1. tantalum(IV) carbide [Fm-3m, #225], Ca impurity, rich limits set by the pure elements or spontaneous vacancies, ignoring other compounds: PBEsol on r2SCAN geometries (remark: the same calculation in r2SCAN missed its lab check; this route is in doubt) Ta-rich equilibrium activation enthalpy of diffusion via V_Ta, with its most stable site as the zero of energy 9.09 eV, C-rich equilibrium activation enthalpy of diffusion via V_Ta, with its most stable site as the zero of energy 8.66 eV